Compound & Space group & Functional & Volume [Å³ per atom] \\
\hline
tetragonal NdCuAl$_{3}$ & I4mm & MACE-MPA-0 (machine-learned potential) & 19.1 \\
monoclinic ordered AgAlS$_{0.5}$Se$_{1.5}$ & C2 & PBEsol & 23.1 \\
Ti2Nb2C3 & C2/m & r2SCAN & 12.0 \\
trigonal NdAlSi$_{2}$ & P$\bar{3}$m1 & HSE06 & 20.5 \\